Q: What does HSE06 give for the Ta–La complex (TaHf–LaHf) in m-HfO2 (charge +1, spin 1/2, about C1 symmetry, nucleus: Hf with 7 O at 2.02 to 2.49 Å, 2.04 Å from the atom with the most spin) (remark: the isotropic part lacks core polarization)?
A: The ¹⁷⁷Hf HFC principal value Aii (lowest in magnitude) is -20.6 MHz, the ¹⁷⁷Hf A-tensor eigenvalue of intermediate magnitude is -21.5 MHz and the principal component of A(¹⁷⁷Hf) with the largest absolute value is -23.9 MHz.